Computed values

Cu2HgSnSe2S2 in Fmm2
functional: SOGGA
excess enthalpy over a mechanical mixture of I-42m Cu2HgSnSe4 and I-42m Cu2HgSnS4: 5.795 meV/atom

Cu2 Hg1 S3 Se1 Sn1 in Cm
functional: r2SCAN
excess enthalpy over a mechanical mixture of I-42m Cu2HgSnSe4 and I-42m Cu2HgSnS4: 2.597 meV/atom